[HSE06] thallium gadolinium selenide TlGdSe4 (P4/nbm, No. 125): computed minimum direct energy gap = 2.12 eV, bandgap calculated with spin–orbit coupling (SOC) = 1.10 eV
[HSE06] C25H27N3O4 (P1, No. 1): computed minimum direct energy gap = 3.14 eV, bandgap calculated with spin–orbit coupling (SOC) = 3.14 eV
[HSE06] CsAgTcF6 (P-31c): computed minimum direct energy gap = 4.40 eV
[HSE06] α-LiSiON: computed minimum direct energy gap = 7.20 eV, bandgap calculated with spin–orbit coupling (SOC) = 7.14 eV